{"compound": "Sr2LuFeO6", "space_group": "Fm-3m", "method": "LAK", "remark": "not the ground state", "formation energy [eV/atom]": -2.77}
{"compound": "La2AsTe", "space_group": "R-3m", "method": "DFT-r2SCAN", "formation energy [eV/atom]": -1.91}
{"compound": "AlGaYLa", "space_group": "Amm2", "method": "DFT-HSE06", "formation energy [eV/atom]": -0.61}
{"compound": "InSBr", "space_group": "C2/m", "method": "r²SCAN+D3(BJ)", "formation energy [eV/atom]": -0.98}
{"compound": "MgGa2Ge", "space_group": "P4/mmm", "method": "DFT-r2SCAN", "remark": "doubtful: it relaxed to a cell whose proportions differ from the given one's by over 8%", "formation energy [eV/atom]": 0.04}
{"compound": "Al7CuBa2", "space_group": "P-4m2", "method": "DFT-r2SCAN", "formation energy [eV/atom]": -0.24}
{"compound": "RhY2Mg", "space_group": "P4/mmm", "method": "optB88-vdW", "formation energy [eV/atom]": -0.51}
{"compound": "NbWS4", "space_group": "Amm2", "method": "r²SCAN+rVV10", "remark": "doubtful: it includes the strain energy of another functional's geometry", "formation energy [eV/atom]": -1.07}